1. Rh [Fm-3m], atomic hydrogen adsorbed on the (111) surface, unreconstructed, with the B step (close-packed, with a triangular microfacet), on the vicinal (332) surface with terraces 12.3 Å wide, one H per 8.0 Å of step, with H at the step, in an fcc hollow, bonded to 2 Rh of the step's edge and 1 Rh of the terrace: RPBE on rescaled PBEsol geometries (remark: not checked against measurements) energy relative to the most stable terrace site -0.03 eV
2. surface reaction CH2CHCH(ads) + O(ads) → CHCHCH(ads) + OH(ads) on Ir(100): rev-vdW-DF2 C-H bond length in the transition state (breaking bond) 1.34 angstrom, forming H-O bond distance at the TS 1.34 angstrom, transition-state imaginary-mode wavenumber with immobile slab atoms, sign dropped 1363 1/cm, q_ads(TS), net Bader charge -0.85 e, ZPE correction to the forward barrier -0.11 eV
3. monoclinic ZrO2 [P2_1/c], nitrogen replacing oxygen paired with nitrogen replacing oxygen, charge +2, spin 1, on the O site with 3 Zr at a mean 2.09 Å and the O site with 3 Zr at a mean 2.09 Å, about C1 symmetry, nucleus: O with 3 Zr at 2.04 to 2.14 Å, 3.29 Å from the atom with the most spin: PBEsol on HSE06 geometries (remark: the ground state is unsure) isotropic hyperfine interaction with the oxygen-17 nucleus -3.11 MHz, uniaxial hyperfine constant b of the oxygen-17 nucleus (A∥ = a + 2b) -2.27 MHz, ¹⁷O quadrupolar coupling constant C_Q -0.46 MHz, spin-up minus spin-down electron count in the atom's Voronoi cell 0.028 electrons
4. Bi_2 on clean ZrN(100), lowest form found, unreacted with the surface: r2SCAN+rVV10 (remark: this method missed its lab check) E_b = [n E_adatom/slab − E_cluster/slab − (n − 1) E_slab]/n -0.16 eV, ΔE for detaching one adatom to infinite separation on the surface -0.31 eV, average energy per atom needed to remove all atoms of the cluster from the surface to vacuum as free atoms 2.84 eV
5. amorphous 1:4:1 indium-gallium-zinc oxide, Ga atom (bonded to 6 O at 1.92 to 2.04 Å), defect-free, quenched sample 4: LAK on r2SCAN geometries (remark: such values missed their lab check; a learned potential made the glass) quadrupole interaction constant C_Q of the ⁷¹Ga nucleus 11.6 MHz
6. all-amorphous Al2O3-on-InGa3Zn2O8 stack, O atom (bonded to 2 Al at 1.73 to 1.75 Å with an angle of 98°; 1.6 Å from the defect's centre; 2.7 Å into the amorphous Al2O3 from the interface) at an O vacancy (charge +2; 1.2 Å into the amorphous Al2O3 from the interface) in a stack: HSE06 ΔSCF (remark: atoms' shifts narrowly missed their lab check; one small model of the interface; includes a wider rearrangement of the stack; atoms move off their sites) O 1s binding energy shift with respect to the same atom without the defect 0.73 eV
7. the reaction Si3H8* → SiH3SiH2SiH2* + H* on Si-terminated NbSi2(10-12) precovered with 7.8 CH3 per nm², 1.53 nm² cell: optB88-vdW//rev-vdW-DF2 (remark: the same calculation in rev-vdW-DF2 missed its lab check on clean surfaces' barriers; the surface itself rearranges; it may split as it lands; may include a further rebuilding of the surface; getting through the layer probably has a higher barrier) activation barrier relative to the adsorbed reactant 0.25 eV
8. Hf on Ti's site in amorphous Ru50Ti50, mean over sites: RPBE on r2SCAN geometries (remark: not checked against measurements; a learned potential made the glass; some hops don't start from their lowest state; only 1 site gave a value; sites were chosen for an easy hop of the host's atom) binding energy to a neighboring Ti vacancy (positive = attractive) -0.04 eV, barrier to jump into a neighbouring Ti vacancy 0.45 eV
9. monoclinic HfO2 [P21/c], C on O's site next to Ta on Hf's site, charge -2, spin 1/2, on the O site with 4 Hf at a mean 2.20 Å, about C1 symmetry, nucleus: O with 2 Hf at 2.03 to 2.11 Å and 1 Ta at 2.08 Å, 2.08 Å from the atom with the most spin: hybrid DFT (HSE06) principal component of A(¹⁷O) with the smallest absolute value -1.30 MHz, ¹⁷O A-tensor eigenvalue of intermediate magnitude 6.99 MHz, ¹⁷O principal hyperfine coupling constant (largest in magnitude) 7.99 MHz, core correction A_1c to the ¹⁷O Fermi-contact hyperfine coupling 0.84 MHz
10. gaseous W(CO)(NO), name: carbonyl(nitrosyl)tungsten: binary-encounter-Bethe (BEB) theory on G0W0 levels//ωB97X-D3(BJ) (remark: not checked against measurements) total ionisation cross section σ_ion for 50 eV electrons 13.0 Å², total ionisation cross section σ_ion for 70 eV electrons 13.6 Å², total ionisation cross section σ_ion for 100 eV electrons 13.3 Å², total ionisation cross section σ_ion for 200 eV electrons 10.8 Å², total ionisation cross section σ_ion for 500 eV electrons 6.48 Å², total ionisation cross section σ_ion for 1000 eV electrons 3.97 Å²
11. bare (10-10)-oriented β-Si3N4 surface, Cl atom (bonded to B, and to Si of the surface; one of 2 alike) of intact adsorbed BCl3, coverage 0.76 per nm²: r2SCAN ΔSCF on r2SCAN+rVV10 geometries (remark: not checked against measurements; at best metastable, as a reacted form is lower; a bond of the surface opens) E_B(Cl 2p3/2) − E_B(Cl 2p3/2, Cl bonded to B in BCl3 gas) 0.18 eV, Cl 2p3/2 CLS in the initial-state approximation, relative to Cl bonded to B in isolated BCl3 molecules 1.91 eV, final-state effect on the Cl 2p3/2 core-electron binding energy shift from Cl bonded to B in gaseous BCl3 -1.73 eV
12. transition state 2 for aqueous-phase rupture of the Si–N bond by H₂O with NH3 assistance in a Si(NHSiH3)(NH2)2-NH2 cluster representing silicon nitride, 3 further explicit waters, etchant at 1 mol/L, associative path; at this point: H transfer: B3LYP-D4/C-PCM Si(central)–N(leaving) bond length 1.855 angstrom, absolute value of the imaginary frequency 1090 1/cm